Calculated properties

Hf₀.₅Zr₀.₅O₂:Er (Pca2₁, 6.25% cation-site substitution, 1.56% of O sites vacant for charge balance), (001) film, -2% biaxial strain, Hf₁₅Zr₁₅Er₂O₆₃ SQS cell, homogeneous polarization switching with polar and spacer layers interchanged by r2SCAN+rVV10 (remark: 4f levels left out) => VTS per cation 32.89 Å3, theoretical band gap (at the transition state) 4.06 eV
antipolar orthorhombic (Pbca) ZrO2 with Y on 12.5% of the cation sites and compensating vacancies on 3.12% of the O sites, clamped to the polar phase's (111) plane at -2% biaxial strain, in its own lowest orientation, one quasi-random Zr28Y4O62 cell by r2SCAN+rVV10 => volume/cation 33.81 Å3, average biaxial film stress σf (compressive negative) -5.8 GPa
Si-doped polar orthorhombic Hf₀.₇₅Zr₀.₂₅O₂ (Pca2₁) with Si on 6.25% of cation sites, all stresses relaxed to zero, one SQS model Hf₂₃Zr₇Si₂O₆₄, homogeneous (not domain-wall) switching with polar and spacer layers swapped by r2SCAN+rVV10 => VTS per cation 34.62 Å3, theoretical band gap (at the transition state) 5.01 eV
zinc blende AlN co-doped with 4.17% In and 4.17% La on the cation sites, stress-free, Al₄₄In₂La₂N₄₈ SQS supercell, one configuration by r2SCAN+rVV10 => volume/cation 21.86 Å3
wurtzite AlN with Mg on 16.7% of the cation sites and Ti on 16.7% of the cation sites, (0001) film at +1% biaxial strain, one quasi-random Al32Mg8Ti8N48 cell, lowest unconstrained path found for polarization reversal in 48 formula units by r2SCAN+rVV10 => VTS per cation 22.43 Å3, saddle-point c/a ratio 1.555, theoretical band gap (at the transition state) 1.92 eV
Si/Ti co-substituted Pca2₁ HfO₂ (Si on 6.25% of cation sites, Ti on 6.25% of cation sites), stress-free, Hf₂₈Si₂Ti₂O₆₄ SQS supercell, one configuration by r2SCAN+rVV10 (remark: the polar phase is strongly distorted) => volume/cation 33.05 Å3, mean anion polar displacement (fluorite reference) 0.156 Å
P42/nmc tetragonal ZrO₂, Al on 12.5% of cation sites, compensating O vacancies on 3.12% of O sites, epitaxial constraint: polar phase (111), biaxial strain +2%, orientation of lowest energy for this phase, 1 SQS, Zr₂₈Al₄O₆₂ by r2SCAN+rVV10 (remark: the tetragonal cell is distorted, and is tetragonal only on average) => volume/cation 33.93 Å3, average biaxial film stress σf (compressive negative) 5.4 GPa
Ba/Nb co-substituted Pca2₁ ZrO₂ (Ba on 6.25% of cation sites, Nb on 12.5% of cation sites), fully relaxed, one Zr₂₆Nb₄Ba₂O₆₄ SQS, lowest unconstrained polarization switching pathway found for 32 f.u. by r2SCAN+rVV10 => VTS per cation 34.76 Å3, theoretical band gap (at the transition state) 2.99 eV
Hf₀.₅Zr₀.₅O₂:Mg (Pca2₁, 6.25% cation-site substitution, 3.12% of O sites vacant for charge balance), film orientation (001), biaxial strain +2%, one Hf₁₅Zr₁₅Mg₂O₆₂ SQS, switching path: uniform, via Pbcm, oxygen through the cation planes by r2SCAN+rVV10 => VTS per cation 33.62 Å3, theoretical band gap (at the transition state) 3.59 eV
Al/V co-substituted Pca2₁ HfO₂ (Al on 6.25% of cation sites, V on 6.25% of cation sites), unstressed, one Hf₂₈Al₂V₂O₆₄ SQS, uniform polarization inversion, polar → tetragonal → reversed polar by r2SCAN+rVV10 (remark: the tetragonal structure is distorted) => VTS per cation 33.15 Å3, theoretical band gap (at the transition state) 2.33 eV
Ba/Ta co-substituted Pca2₁ HfO₂ (Ba on 6.25% of cation sites, Ta on 12.5% of cation sites), stress-free, Hf₂₆Ta₄Ba₂O₆₄ SQS supercell, one configuration by r2SCAN+rVV10 => volume/cation 33.80 Å3, mean anion polar displacement (fluorite reference) 0.298 Å
layered hexagonal AlN kept flat, O substituting on 6.25% of the anion sites, with vacancies on 2.08% of the cation sites compensating, clamped to the wurtzite phase's (0001) plane at -3% biaxial strain, Al47N45O3 cell by r2SCAN+rVV10 => volume/cation 17.98 Å3, lattice parameter ratio c/a 1.521, average biaxial film stress σf (compressive negative) -57.1 GPa